Simulation summary

[HISS] hexagonal SnV (P6/mmm, hexagonal), (10-11)-oriented surface, film 7.6 angstroms in thickness: DOS near E_F (about ±0.2 eV) = 0.372 states/eV per atom
[r2SCAN meta-GGA] orthorhombic TiWNb2O8 (Cmmm, orthorhombic), (010)-oriented surface, film 6.9 angstroms in thickness: DOS near E_F (about ±0.2 eV) = 0.530 states/eV per atom
[HSE06 hybrid DFT] tetragonal CoFeMn2 (I-4m2, tetragonal), (100)-oriented surface, film 3.5 angstroms in thickness: DOS near E_F (about ±0.2 eV) = 0.170 states/eV per atom, spin polarization near E_F = 16.86 %, largest on-site spin moment = 4.152 Bohr magnetons
[optPBE-vdW] rhombohedral Co3Rh2 (R-3m, rhombohedral), (10-11)-oriented surface, film 11.2 angstroms in thickness: DOS near E_F (about ±0.2 eV) = 1.450 states/eV per atom, spin polarization near E_F = -33.10 %, largest on-site spin moment = 1.877 Bohr magnetons
[r2SCAN+SOC] orthorhombic GaPtSc (Pnma, orthorhombic), (010)-oriented surface, film 6.5 angstroms in thickness: DOS near E_F (about ±0.2 eV) = 0.580 states/eV per atom
[HSE06 hybrid DFT] monoclinic Zn9CaSr2 (C2/m, monoclinic), (100)-oriented surface, film 13.5 angstroms in thickness: DOS near E_F (about ±0.2 eV) = 0.413 states/eV per atom
[DFT (PBEsol)] TiSi2-type TiGe2, (010)-oriented surface, film 4.3 angstroms in thickness: DOS near E_F (about ±0.2 eV) = 0.731 states/eV per atom
[DFT (PBEsol)] TiMoSi (Pnma), (001) surface, 8.0 Å film: DOS near E_F (about ±0.2 eV) = 0.579 states/eV per atom
[r2SCAN+SOC] orthorhombic In2CuLa (Cmcm, orthorhombic): DOS near E_F (about ±0.2 eV) = 0.403 states/eV per atom
[DFT-LDA] CrAl4 (I4/m), (100) surface, 9.7 Å film: DOS near E_F (about ±0.2 eV) = 0.619 states/eV per atom, spin polarization near E_F = -4.37 %, largest on-site spin moment = 1.548 Bohr magnetons
[r2SCAN+rVV10] tetragonal NiRhMg4 (I422, tetragonal), (100)-oriented surface, film 9.3 angstroms in thickness (remark: doubtful): DOS near E_F (about ±0.2 eV) = 0.439 states/eV per atom
[DFT-LDA] rhombohedral Ti2CAs (R-3m, rhombohedral), (11-20)-oriented surface, film 6.3 angstroms in thickness: DOS near E_F (about ±0.2 eV) = 0.505 states/eV per atom
[DFT-LDA] tetragonal SnZnAu2Sr (I-4m2, tetragonal), (100)-oriented surface, film 11.0 angstroms in thickness: DOS near E_F (about ±0.2 eV) = 0.467 states/eV per atom
[r2SCAN meta-GGA] tetragonal SnLaMg (P4/nmm, tetragonal): DOS near E_F (about ±0.2 eV) = 0.859 states/eV per atom
[r2SCAN meta-GGA] hexagonal PtRu4 (P6_3/mmc, hexagonal), (10-10)-oriented surface, film 4.7 angstroms in thickness: DOS near E_F (about ±0.2 eV) = 1.238 states/eV per atom
[SOGGA] tetragonal Pt2ThB2C (I4/mmm, tetragonal), (100)-oriented surface, film 3.8 angstroms in thickness: DOS near E_F (about ±0.2 eV) = 0.450 states/eV per atom
[r2SCAN meta-GGA] tetragonal NiFe2Mn (I4/mmm, tetragonal): DOS near E_F (about ±0.2 eV) = 0.692 states/eV per atom, average electron speed at the Fermi level = 3.484 10⁵ m/s, spin polarization near E_F = -43.04 %, largest on-site spin moment = 3.289 Bohr magnetons
[DFT-LDA] SnTi3, (110) thin film, ~10 Å thick, outermost Sn replaced by In: DOS near E_F (about ±0.2 eV) = 1.467 states/eV per atom, spin polarization near E_F = 5.95 %, largest on-site spin moment = 0.485 Bohr magnetons
[r2SCAN meta-GGA] cubic InZnBa2 (Fm-3m, cubic), (110)-oriented surface, film 8.7 angstroms in thickness: DOS near E_F (about ±0.2 eV) = 0.927 states/eV per atom
[HSE06 hybrid DFT] tetragonal Ag4AuBa5 (P4/mmm, tetragonal): DOS near E_F (about ±0.2 eV) = 0.773 states/eV per atom
[vdW-DF-C09] trigonal Al2SrH2 (P-3m1, trigonal), (11-20)-oriented surface, film 6.8 angstroms in thickness: DOS near E_F (about ±0.2 eV) = 0.515 states/eV per atom
[r2SCAN meta-GGA] PdNi2Sn4 (C2/m), (110) surface, 3.9 Å film (remark: doubtful): DOS near E_F (about ±0.2 eV) = 0.602 states/eV per atom
[DFT-LDA] SnTaTi, (001) thin film, ~7 Å thick, outermost Sn replaced by Al: DOS near E_F (about ±0.2 eV) = 1.442 states/eV per atom
[HSE06 hybrid DFT] tetragonal AgPt2Mo (P4/mmm, tetragonal), (110)-oriented surface, film 5.9 angstroms in thickness: DOS near E_F (about ±0.2 eV) = 0.421 states/eV per atom
[DFT-LDA] hexagonal Zn3Ag3Mg (P6_3/m, hexagonal), (0001)-oriented surface, film 9.0 angstroms in thickness: DOS near E_F (about ±0.2 eV) = 0.403 states/eV per atom
[HSE06 hybrid DFT] trigonal Pd2ZrBaSb2 (P-3m1, trigonal): DOS near E_F (about ±0.2 eV) = 0.299 states/eV per atom
[optB86b-vdW] rhombohedral BiHgAs (R3m, rhombohedral): DOS near E_F (about ±0.2 eV) = 0.319 states/eV per atom, average electron speed at the Fermi level = 7.733 10⁵ m/s
[r2SCAN+rVV10] tetragonal Sn4NiIr (P4/mmm, tetragonal), (101)-oriented surface, film 3.6 angstroms in thickness (remark: doubtful): DOS near E_F (about ±0.2 eV) = 0.634 states/eV per atom
[TM] monoclinic CoFeLa2CGe2 (Cm, monoclinic), (010)-oriented surface, film 4.0 angstroms in thickness: DOS near E_F (about ±0.2 eV) = 0.637 states/eV per atom, spin polarization near E_F = 9.84 %, largest on-site spin moment = 1.274 Bohr magnetons
[HSE06 hybrid DFT] tetragonal Al5PdRh4 (P4/mmm, tetragonal), (110)-oriented surface, film 6.3 angstroms in thickness: DOS near E_F (about ±0.2 eV) = 0.389 states/eV per atom
[HSE06 hybrid DFT] B19 AuTi martensite, (100)-oriented surface, film 9.2 angstroms in thickness: DOS near E_F (about ±0.2 eV) = 0.523 states/eV per atom, spin polarization near E_F = 4.18 %, largest on-site spin moment = 1.319 Bohr magnetons
[DFT (PBEsol)] Pt3Co, (111) thin film, ~11 Å thick, outermost Co replaced by Ti: DOS near E_F (about ±0.2 eV) = 1.443 states/eV per atom, spin polarization near E_F = -28.61 %, largest on-site spin moment = 2.044 Bohr magnetons